Computed values

Mn2FeAl3 (P4/mmm), (110) surface, 4.0 Å film | PBEsol | electron work function 4.56 eV
rhombohedral NbSeTe (R3m), sheet, 2-layer slab | r2SCAN+D3(BJ) (remark: doubtful) | electron work function 5.44 eV
ZrTiSn (P4/nmm), (100) surface, 9.9 Å film | PBEsol | electron work function 3.94 eV
tetragonal TaNb2Al(110) surface (P4/mmm), 7.2 Å thick layer | HSE06 | electron work function 4.85 eV
hexagonal Hf2CBi(11-20) surface (P63/mmc), 8.5 Å thick layer | PBEsol | electron work function 4.12 eV
orthorhombic CaY2Te3(010) surface (Immm), 12.2 Å thick layer | PBEsol | electron work function 3.05 eV
rhombohedral In4PAs3(11-20) surface (R-3m), 5.9 Å thick layer | r2SCAN | electron work function 4.71 eV
monoclinic La3GaSi(100) surface (P21/m), 13.7 Å thick layer | PBEsol | electron work function 4.00 eV
tetragonal YIn6(100) surface (P4/nbm), 9.8 Å thick layer | HSE06 | electron work function 3.93 eV
monoclinic CaGa4(010) surface (C2/m), 9.1 Å thick layer | PBEsol | electron work function 4.09 eV
trigonal V2W7(10-10) surface (P-3m1), 15.2 Å thick layer | optB88-vdW | electron work function 3.95 eV
trigonal PtAu2(0001) surface (P-3m1), 14.1 Å thick layer | PBEsol (remark: doubtful) | electron work function 5.47 eV
Nb6Mo5Ru (Immm), (001) surface, 13.5 Å film | HSE06 | electron work function 4.54 eV
cubic CrCo2Ge(110) surface (Fm-3m), 6.0 Å thick layer | WC | electron work function 4.48 eV
trigonal dititanium carbide(11-20) surface (P-3m1), 9.1 Å thick layer | PBEsol | electron work function 3.33 eV
trigonal Ru3Co2Ni(11-20) surface (P3m1), 3.9 Å thick layer | r2SCAN | electron work function 4.38 eV
NbMoSe3Te (Pmn21), sheet, 2 layers | HISS (remark: doubtful) | electron work function 5.86 eV
monoclinic Mg2Ga2Al3(100) surface (C2/m), 14.2 Å thick layer | vdW-DF-cx | electron work function 3.75 eV
tetragonal CaCu4Zn4(100) surface (I4/m), 8.2 Å thick layer | vdW-DF-cx (remark: doubtful: the cells may differ in a second way, such as a distortion that only some of them made, so their differences needn't come from the stated change) | electron work function 3.13 eV
tetragonal IrRh3(100) surface (I4/mmm), 9.5 Å thick layer | MS-B86bl | electron work function 5.14 eV
monoclinic CaMg3Zn(010) surface (P21/m), 8.5 Å thick layer | r2SCAN+D3(BJ) | electron work function 3.37 eV
AuSnAs (C2), (100) surface, 13.3 Å film | optB88-vdW | electron work function 5.02 eV
tetragonal Mg3Au2In(101) surface (P4/mmm), 9.4 Å thick layer | HSE03+SOC | electron work function 3.87 eV
La3Pd6Zn2Al, (10-10) film, about 10 Å thick, orientation given in the ordered crystal's axes, with scandium in place of the outermost lanthanum | PBEsol (remark: doubtful: the cells may differ in a second way, such as a distortion that only some of them made, so their differences needn't come from the stated change) | electron work function 4.24 eV
orthorhombic Co3Cu2Al8(110) surface (Cmmm), 19.6 Å thick layer | PBEsol | electron work function 4.26 eV
TaW2Mo, (010) film, about 11 Å thick (on the ordered crystal's own axes), with Ru for the outermost Mo | r2SCAN | electron work function 4.62 eV
orthorhombic W2MoCo3(110) surface (Pmm2), 8.5 Å thick layer | AM05 | electron work function 4.52 eV
Ca2Au2Zn, (100) film, about 11 Å thick, orientation given in the ordered crystal's axes, with yttrium in place of the outermost calcium | PBEsol | electron work function 3.17 eV
hexagonal Pt3In(0001) surface (P63/mmc), 4.6 Å thick layer | HSE06 | electron work function 5.05 eV
triclinic PdAg2GaF6(110) surface (P-1), 12.9 Å thick layer | LDA (remark: doubtful: the cells may differ in a second way, such as a distortion that only some of them made, so their differences needn't come from the stated change) | electron work function 6.68 eV
Ba5Ca, (10-10) film, ~13 Å slab cut parallel to {11-20} of the hexagonal parent structure, with La occupying the outermost Ba sites | HSE06 (remark: doubtful: this k-mesh is coarse for a metal) | electron work function 2.75 eV
YMn6Ge6 (P6/mmm), (10-11) surface, 11.6 Å film | LDA | electron work function 4.34 eV